First-principles data

According to r2SCAN, monoclinic GaNSr2Zn (No. 11) has a states at the Fermi level per eV per atom of its element (Sr 4d) of 0.16, a states at the Fermi level per eV per atom of its element (Zn 3d) of 0.015, a states at the Fermi level per eV per atom of its element (Ga 4s) of 0.015, a states at the Fermi level per eV per atom of its element (Ga 4p) of 0.70 and a states at the Fermi level per eV per atom of its element (N 2p) of 0.17.

According to r2SCAN, Fe3Co4Ge (P4/mmm) has a field gradient Vzz (Co) of 0.55 ×10²¹ V/m², a field gradient's asymmetry (Co) of 0.69, a quadrupole coupling size (Co) of 5.56 MHz, a highest NQR line (Co) of 1.13 MHz, a field gradient Vzz (Ge) of 0.77 ×10²¹ V/m² and a field gradient's asymmetry (Ge) of 0.00.

At the r2SCAN level, SrPd4As2 (Cmmm) shows a bulk modulus of 83 GPa.

According to r2SCAN+rVV10, Ag3(CO3)2 (P-1) has a magnetic moment of 0.00 μB/atom.

According to r2SCAN, La3Sn2 (P4/mbm) has a resistivity times mean free path along worst axis of 82.4 ×10⁻¹⁶ Ω m² and a spin polarisation of current of 31 %.

At the r2SCAN level, orthorhombic B4UW (No. 65) shows a sizes of spin moments (with spin-orbit coupling, U) of 1.32 μB.

At the r2SCAN+U+rVV10 level, Cs2MoCl6 (Fm-3m) shows a nearest neighbours (Mo–Cl) of 2.40 Å and a nearest neighbours (Cs–Cl) of 3.61 Å.

According to r2SCAN, hexagonal CuIn3Pd2Sc3 (No. 189) has a states at the Fermi level per eV per atom of its element (Sc 3d) of 0.78, a states at the Fermi level per eV per atom of its element (Pd 4d) of 0.11, a states at the Fermi level per eV per atom of its element (Cu 3d) of 0.052, a states at the Fermi level per eV per atom of its element (In 5s) of 0.024 and a states at the Fermi level per eV per atom of its element (In 5p) of 0.34.